With r2SCAN+rVV10, we obtain for the Ag-Au-Hg compound AgAuHg (P3m1) a shear modulus μ of 18 GPa and a Young's modulus E of 50 GPa.